At the PBEsol level, the band of the Ge-H stretch of GeH bonded to Ge and two Si (one mode per cell) at the reacting site after the step SiH2Cl2(g) → SiHCl2* + H* (at two bonded surface atoms (bare Ge and bare Ge)) on Si(110) surface with all other sites capped by H (supercell cross-section 1.3 nm²) (remark: the product may have lower forms) shows a harmonic wavenumber of 2014 cm-1.

According to HSE06 at r2SCAN's lattice, the point defect Si<sub>i</sub> in quartz (SiO<sub>2</sub>) (P3<sub>2</sub>21, No. 154) (charge +2, C1 symmetry, local vibrational mode: the 2nd highest of 3 found about its light atoms, mostly of atoms other than the defect's Si, in a phonon gap) (remark: its lab check passed, but had no case like this; further local modes may be missing) has a harmonic wavenumber of 1025 cm-1.